DFT results

Task: estimate the r²SCAN result for TaV3Al12 (space group P42/mnm).
Answer: bulk modulus K 135 GPa